- Cs2CrClBr5 (space group #107): PET-OMat-S (machine-learned potential) shear modulus (VRH average) 3.02 GPa, E_VRH 8.04 GPa, elastic modulus C11 10.80 GPa, elastic modulus C12 6.17 GPa, elastic modulus C13 6.71 GPa, elastic modulus C33 10.75 GPa
- NbRuMo6 (space group P4/mmm): PET-OMat-S (machine-learned potential) shear modulus (VRH average) 97.97 GPa, E_VRH 258.5 GPa, elastic modulus C11 365.8 GPa, elastic modulus C12 188.2 GPa, elastic modulus C13 163.3 GPa, elastic modulus C33 384.7 GPa